Calculated properties

According to rev-vdW-DF2, solid Al2(C12H18N2O2)(Me)4 (C12H18N2O2 has SMILES CC([O-])=CC(C)=NCCN=C(C)C=C(C)[O-]) (molecular crystal, space group P-1, 1 formula unit per primitive cell) has a shortest intermolecular Al-C contact of 4.18 Å.